BaSbF₅ (Pbcm) | HSE | calculated direct band gap: 6.23 eV | calculated E_g (with SOC): 6.09 eV